DFT results

transition-state theory on optB88-vdW//r2SCAN+rVV10 predicts that (benzene)(1,3-cyclohexadiene)ruthenium adsorbed on a full inhibitor layer of acetic acid (bound by AcOH + NH2* → C2H3O2* + NH3; 4.3 per nm²), less one molecule per cell, on NH2/NH-terminated amorphous Si3N4 (4.3 NH2/nm², 4.3 NH/nm²) (lateral cell area: 1.16 nm²) (remark: not checked against measurements; one patch of a glass that a learned potential made; the slab has a lower form; with estimated vibrations) has an Arrhenius activation energy of molecular desorption at 250 °C of 0.92 eV, a log10 of the molecular desorption rate constant in s⁻¹ at 150 °C of 6.9, a log10 of the molecular desorption rate constant in s⁻¹ at 250 °C of 9.0 and a log10 of the molecular desorption rate constant in s⁻¹ at 350 °C of 10.4.
transition-state theory on r2SCAN+rVV10 predicts that butyltrihydroxysilane adsorbed on clean (110) surface of tungsten (lateral cell area: 1.13 nm²) (remark: the adsorbed molecule has a nearly broken bond) has an Arrhenius activation energy of molecular desorption at 250 °C of 2.16 eV, a lg(A/s⁻¹) for desorption of the undissociated molecule, T = 250 °C of 20.8, a log10 of the molecular desorption rate constant in s⁻¹ at 150 °C of -4.9, a log10 of the molecular desorption rate constant in s⁻¹ at 250 °C of 0.0, a log10 of the molecular desorption rate constant in s⁻¹ at 350 °C of 3.4 and a log10 of the molecular desorption rate constant in s⁻¹ at 450 °C of 5.7.
transition-state theory on rev-vdW-DF2//r2SCAN+rVV10 predicts that GeH4 adsorbed on SiO2 (amorphous, dried, strained exposed Si, 1.4 free OH/nm²) (lateral cell area: 1.45 nm²) (remark: not checked against measurements; one patch of a glass that a learned potential made; the slab has a lower form) has an Arrhenius activation energy of molecular desorption at 250 °C of 0.17 eV, a log10 of the molecular desorption rate constant in s⁻¹ at 150 °C of 12.0, a log10 of the molecular desorption rate constant in s⁻¹ at 250 °C of 12.4, a log10 of the molecular desorption rate constant in s⁻¹ at 350 °C of 12.6 and a log10 of the molecular desorption rate constant in s⁻¹ at 450 °C of 12.8.
transition-state theory on r2SCAN+rVV10 predicts that dichlorobis(cyclopentadienyl)hafnium adsorbed on a full inhibitor layer of bis(dimethylamino)dimethylsilane (bound by SiMe2(NMe2)2 → SiC6H17N2* + ½ H2; 1.9 per nm²), less one molecule per cell, on clean (0001) surface of ruthenium (lateral cell area: 1.57 nm²) (remark: not checked against measurements; with estimated vibrations) has an Arrhenius activation energy of molecular desorption at 250 °C of 1.28 eV, a lg(A/s⁻¹) for desorption of the undissociated molecule, T = 250 °C of 19.2, a log10 of the molecular desorption rate constant in s⁻¹ at 150 °C of 3.9, a log10 of the molecular desorption rate constant in s⁻¹ at 250 °C of 6.9 and a log10 of the molecular desorption rate constant in s⁻¹ at 350 °C of 8.8.
transition-state theory on HSE06-D3(BJ)//r2SCAN+rVV10 predicts that butylamine adsorbed on a-Al2O3 with a surface OH coverage of 7.2 per nm² (lateral cell area: 1.11 nm²) (remark: not checked against measurements; one patch of a glass that a learned potential made; the slab has a lower form) has an Arrhenius activation energy of molecular desorption at 250 °C of 1.54 eV, a log10 of the molecular desorption rate constant in s⁻¹ at 150 °C of -0.1, a log10 of the molecular desorption rate constant in s⁻¹ at 250 °C of 3.4, a log10 of the molecular desorption rate constant in s⁻¹ at 350 °C of 5.8 and a log10 of the molecular desorption rate constant in s⁻¹ at 450 °C of 7.5.